GaSI$_7$ [Pc] by HSEsol -> magnetization M 0.00 Bohr magnetons per atom
MgCo$_2$As$_2$O$_8$ [Cmce], temperature: 300 by Boltzmann equation in PET-OMat, on a structure that the potential relaxed and DFT didn't -> relative weight of the Wigner coherence term in κ$_{lat}$ at 300 K (BTE with an ML interatomic potential) 7.00 %, fraction of the scattering of heat-carrying phonons arising from four-phonon (4ph) processes at 300 K in a Boltzmann transport calculation with a machine learning interatomic potential (MLIP) 4.0 %, phonon mean free path at 50% cumulative lattice thermal conductivity at 300 K (BTE, machine-learning potential) 34.0 nm, κ$_L$ along a at 300 K (MLIP, BTE) 6.45 W/(m K), κ$_{lat}$ along the b axis at 300 K from the phonon Boltzmann equation with a machine-learned potential 6.04 W/(m K), c-axis phonon thermal conductivity κ$_{ph}$ at T = 300 K (Boltzmann transport equation, MLFF) 7.35 W/(m K)
NaTaSe2 [P63/mmc], (0001) surface by r²SCAN+rVV10 -> vacuum work function 1.99 eV
CsSmW$_2$O$_8$ [C2/c] by r²SCAN+rVV10 (remark: 4f moments left out) -> magnetization M 0.00 Bohr magnetons per atom
Zn$_3$Si$_4$H$_4$Br$_6$ [P-3m1] by r²SCAN+rVV10 -> magnetization M 0.00 Bohr magnetons per atom
TiReO4 [P2/c] by r²SCAN+rVV10 -> magnetization M 0.00 Bohr magnetons per atom
GaV$_4$N$_3$ [P-6m2] by LDA -> bulk modulus K 289 GPa
Tl$_2$PtSe$_2$ [Pbam] by HSE06 -> calculated band gap E$_g$ 0.31 eV
CdZnSe2 [P-4m2] by r²SCAN -> volume per atom 25.6 Å³/atom
FeNi$_2$ [Cmmm], (511) face by r²SCAN -> surface energy 2.52 J m⁻²
Mg$_4$SnW$_2$O$_{12}$ [R-3] by r²SCAN -> calculated band gap E$_g$ 3.46 eV
Sc5Zr2N8 [Immm] by r²SCAN (remark: the magnetic order is undecided) -> magnetization M 0.07 Bohr magnetons per atom